Simulation summary

WMoN₂ in P6₃/mmc, #194; PET-OMat-S (machine-learned potential); volume 10.2 Å³/atom